Computed values

Crystal, Space group, Functional, Result
eulytite (Bi₄O₁₂Si₃), -, r2SCAN shifted to the HSE06 gap, direct absorption onset at α = 10 μm⁻¹ 5.57 eV; direct contribution to the absorption coefficient at 589 nm 0.00 per μm; ideal solar conversion efficiency of a 0.5 micron thick PV cell without phonon-assisted absorption 0.0 %
rock-salt CaS, Fm-3m, r2SCAN shifted to the HSE06 gap, direct absorption onset at α = 10 μm⁻¹ 4.40 eV; direct contribution to the absorption coefficient at 589 nm 0.00 per μm; ideal solar conversion efficiency of a 0.5 micron thick PV cell without phonon-assisted absorption 0.0 %
MgF2, Pa-3, r2SCAN shifted to the HSE06 gap, direct absorption onset at α = 10 μm⁻¹ 10.23 eV; direct contribution to the absorption coefficient at 589 nm 0.00 per μm; ideal solar conversion efficiency of a 0.5 micron thick PV cell without phonon-assisted absorption 0.0 %
NiO₂₄P₆Ti₃V₂, "R3, #146", r2SCAN+U shifted to the HSE06 gap, direct absorption onset at α = 10 μm⁻¹ 1.97 eV; ideal solar conversion efficiency of a 0.5 micron thick PV cell without phonon-assisted absorption 20.1 %
AgClF, "C2/c, #15", r2SCAN shifted to the HSE06 gap, direct absorption onset at α = 10 μm⁻¹ 1.79 eV; ideal solar conversion efficiency of a 0.5 micron thick PV cell without phonon-assisted absorption 28.8 %
thallium silver iodide (Tl₃AgI₅), "P6̄2c, #190", r2SCAN+rVV10 shifted to the HSE06 gap, direct absorption onset at α = 10 μm⁻¹ 1.75 eV; ideal solar conversion efficiency of a 0.5 micron thick PV cell without phonon-assisted absorption 25.3 %
cesium iodide (CsI₂), "C2/m, #12", r2SCAN+rVV10 shifted to the HSE06 gap, direct absorption onset at α = 10 μm⁻¹ 2.03 eV; ideal solar conversion efficiency of a 0.5 micron thick PV cell without phonon-assisted absorption 21.1 %
cesium sodium tungsten chloride (Cs₂NaWCl₆), "Fm3̄m, #225", r2SCAN+U+rVV10 shifted to the HSE06 gap, direct absorption onset at α = 10 μm⁻¹ 5.46 eV; direct contribution to the absorption coefficient at 589 nm 0.00 per μm; ideal solar conversion efficiency of a 0.5 micron thick PV cell without phonon-assisted absorption 0.1 %